TiNb2WC2 [Pm], N substituting for C (next to 5 Nb and 1 Ti), 1 in 8 / r²SCAN / cell parameter a: 4.858 angstrom / length of lattice vector b: 3.064 angstrom / lattice constant c: 10.67 angstrom / mean dopant–neighbour distance over the 6 closest atoms: 2.157 angstrom / relative variation of the volume per atom: -0.574 %
MgYPd2 [P4/mmm], Ag substituting for Mg, 1 in 8 / r²SCAN / cell parameter a: 3.407 angstrom / lattice constant c: 6.441 angstrom / mean dopant–neighbour distance over the 8 closest atoms: 2.860 angstrom / relative variation of the volume per atom: -0.165 %
BaF8Fe2 [No. 5], Cl replacing F (site 2 of 4), 1 of 24 replaced / HSE06 / cell parameter a: 14.17 angstrom / length of lattice vector b: 4.709 angstrom / lattice constant c: 4.850 angstrom / mean dopant–nearest-neighbour distance: 2.283 angstrom / relative variation of the volume per atom: 3.563 %
Co2IrNb [No. 123], Mn replacing Co, 1 of 16 replaced / PBEsol / cell parameter a: 3.724 angstrom / lattice constant c: 3.665 angstrom / mean dopant–neighbour distance over the 12 closest atoms: 2.625 angstrom / relative variation of the volume per atom: 0.324 %